Q: What does PBEsol give for monoclinic K₄Ag₃AuZr₂S₈ [C2] (+1.6% axial strain in the [001] direction)?
A: The total energy per atom referenced to zero strain is 0.369 meV per atom and the uniaxial stress (+ tensile, − compressive) is 0.312 GPa.

Task: estimate the r2SCAN+rVV10 result for tetragonal TiAg₂Al₅ intermetallic [I4/mmm].
Answer: ΔHf -0.2 eV/atom

Task: estimate the r2SCAN result for fluorite-type LaH₂.
Answer: mean density of states in a window of roughly ±0.2 eV centred on EF 0.305 states/eV per atom, mean Fermi velocity ⟨vF⟩ 5.327 10⁵ m/s, GH 36.85 GPa, Hill Young's modulus EH 92.78 GPa, elastic stiffness constant C11 93.94 GPa and elastic stiffness constant C12 49.17 GPa

Q: What does PET-MAD-S 1.6+D3(BJ) (machine-learned potential) give for monoclinic cesium potassium silver phosphide Cs₃KAg₂P₂ [Pm]?
A: The bulk modulus K is 22 GPa.

Q: What does GW (G0W0 from PBE) give for hcp Ru [P63/mmc]?
A: The calculated band gap is 0.0 eV.
Experiment gives it a band gap of 0 eV (hexagonal, a metal, no gap).

Task: estimate the HSE06 result for CsZn4Sb2As [P4/mmm] (remark: doubtful: it includes the strain energy of another functional's geometry).
Answer: ΔHf -0.3 eV/atom

Task: estimate the r2SCAN+D3(BJ) result for trigonal TiPt₂S₂Se₄ [P3m1].
Answer: average volume per atom 21 Å³ per atom

Q: What does PBEsol give for In4GaAs3P2 [Imm2]?
A: The average volume per atom is 21 Å³ per atom.

Task: estimate the MACE-MPA-0 (machine-learned potential) result for LiMgPtAs [F-43m].
Answer: average volume per atom 16 Å³ per atom

Task: estimate the r2SCAN result for rhombohedral platinum copper fluoride PtCuF₆ [R-3] (at 4 gigapascals) (remark: doubtful: the cells may be in different spin or electronic states, so their differences needn't come from the stated change).
Answer: net magnetic moment μ 0.1 μ_B/atom

Q: What does r2SCAN give for tetragonal CdMg₄S₂Se₃ [I-4m2]?
A: The calculated Eg^dir is 2.649 eV.

Q: What does LDA give for orthorhombic BaSnBi₂ intermetallic [Cmcm]?
A: The average volume per atom is 33 Å³ per atom.

Q: What does r2SCAN give for AgAlIBr3 [P1]?
A: The conduction-band effective mass is 0.37 m_e.

Task: estimate the r2SCAN+rVV10 result for rhombohedral SnSbAs₂ [R3m].
Answer: mean density of states in a window of roughly ±0.2 eV centred on EF 0.459 states/eV per atom, mean Fermi velocity ⟨vF⟩ 6.833 10⁵ m/s, elastic stiffness constant C11 89.29 GPa, elastic stiffness constant C12 40.59 GPa, elastic stiffness constant C13 17.70 GPa and elastic stiffness constant C33 36.65 GPa

Task: estimate the HSE06 result for B8P6SbAs [Amm2].
Answer: average volume per atom 12 Å³ per atom

Task: estimate the HSE06 result for tetragonal LaIr₂Al₂ intermetallic [I4/mmm].
Answer: bulk modulus K 122 GPa